DFT results

crystal & case & method & remark & O K-edge XANES onset shift (same atom, with defect minus without) [eV] & shift of the intensity-weighted mean energy of the O K-edge absorption vs. the same atom with the defect absent [eV] \\
\hline
non-crystalline InGaZnO₄ & O atom (neighbours Ga at 1.98 Å (which has 4 O), In at 2.13 Å (5 O), Zn at 2.16 Å (5 O), In at 2.20 Å (5 O); 2.27 Å from the defect) at an O vacancy (charge +2; the missing O was bonded to 1 In, 2 Ga and 1 Zn; nearest metals Ga at 2.3 Å, In at 2.4 Å, Ga at 2.5 Å, Ga at 2.8 Å and Zn at 2.9 Å) & r²SCAN with half a core hole & such values missed their lab check; a learned potential made the glass & 0.09 & 0.54 \\